Computed values

compound, space group, case, theory, remark, result
trigonal GaBAs2, P3m1, "(11-20) slab, thickness t = 11.0 Å", HSE06, -, ionization potential (IP) 4.89 eV
cubic FeRuTiGe, F-43m, "(110) slab, thickness t = 8.3 Å", r²SCAN+rVV10, "doubtful: the cells may be in different spin or electronic states, so their differences needn't come from the stated change", γ_surf 2.78 J/m2